the bond-breaking step CH$_{3}$CH$_{2}$OH* → CH$_{3}$CHOH* + hydrogen adatom on ruthenium (0001) with a preadsorbed CH$_{2}$CHCHCH$_{2}$ density of 2.0 nm⁻² (1.02 nm² surface supercell) was studied in r²SCAN+rVV10//rev-vdW-DF2 (remark: the same calculation in rev-vdW-DF2 missed its lab check on clean surfaces' barriers), where its forward activation barrier from the adsorbed reactant equals 0.70 eV and its E$_{a}$,rev (from separately adsorbed products) equals 1.00 eV.

Within rev-vdW-DF2, the reaction Rh(cod)(Cp)* → Rh(cod)* + (Cp)* on Rh(111) precovered with 7.6 CO per nm² (1.57 nm² cell, cod: 1,5-cyclooctadiene) (remark: this method missed its lab check on clean surfaces' barriers; the path may rise further; only an estimate, as no saddle converged) is found to have a forward activation barrier from the adsorbed reactant of 0.43 eV.

Within optB88-vdW//rev-vdW-DF2, the reaction Ir(C2H4)2(Cp)* → Ir(C2H4)2* + (Cp)* on Ir(111) precovered with 5.6 NH per nm² (1.61 nm² surface supercell) (remark: the same calculation in rev-vdW-DF2 missed its lab check on clean surfaces' barriers; the layer rearranges into a lower form than its reference; counts from the reactant's rearranged layer; the search may have missed a lower arrangement of the layer; a lower path, on which other bonds change too, may exist; the saddle is mainly another motion than the bond's breaking) is found to have a forward activation barrier from the adsorbed reactant of 1.72 eV.